First-principles data

* orthorhombic Fe2PdAl3 (space group No. 47): r²SCAN ρ 6.34 g/cm³, energy above the lowest-energy combination of other phases 49 meV per atom, total DOS at the Fermi energy 0.31 per eV per atom
* tetragonal CaBi2O6 (space group No. 136): r²SCAN ΔE_f -1.45 eV/atom
* monoclinic NbWCo2 (space group No. 12): r²SCAN net magnetic moment μ 0.00 μB/atom
* B3O3N (space group Cm): r²SCAN cell volume per atom 10.6 Å^3/atom
* orthorhombic NiFeHfO5 (space group No. 55): r²SCAN+U ρ 7.67 g/cm³
* tetragonal CaBe(CO3)2 (space group No. 113): r²SCAN cell volume per atom 13.3 Å^3/atom
* orthorhombic Sb2Se3 (space group Pnma): r²SCAN+rVV10 ρ 5.74 g/cm³, energy above the lowest-energy combination of other phases -51 meV per atom, cohesive energy 3.03 eV/atom; vs measured: density = 5.8 g/cm³ (orthorhombic), cohesive energy = 2.82 eV per atom (heats of formation)
* tetragonal Mn3Fe2Ir2Ga (space group No. 115): r²SCAN cell volume per atom 13.4 Å^3/atom
* rhombohedral YMn3O5 (space group No. 166): r²SCAN ΔE_f -2.51 eV/atom
* monoclinic Fe2Ga2VO8 (space group No. 12): r²SCAN+U maximum local magnetic moment 3.92 μ_B, magnetic polarization J 0.08 T, E(lowest non-FM order) − E(FM) -119 meV per magnetic atom
* monoclinic IrAsP (space group No. 14): r²SCAN cell volume per atom 16.4 Å^3/atom
* orthorhombic YBiO (space group No. 63): r²SCAN+rVV10 ρ 7.62 g/cm³, energy above the lowest-energy combination of other phases 171 meV per atom, cohesive energy 5.57 eV/atom, total DOS at the Fermi energy 0.31 per eV per atom
* CaNdNi6 (space group P3m1): r²SCAN ΔE_f -0.20 eV/atom
* triclinic Au3IrOF4 (space group No. 2): r²SCAN ρ 10.76 g/cm³, energy above the lowest-energy combination of other phases 54 meV per atom, cohesive energy 3.55 eV/atom, total DOS at the Fermi energy 0.33 per eV per atom
* cubic Co7Ni (space group No. 225): r²SCAN bulk modulus K 211 GPa
* monoclinic Sc3Sn4B (space group No. 5): r²SCAN cell volume per atom 21.4 Å^3/atom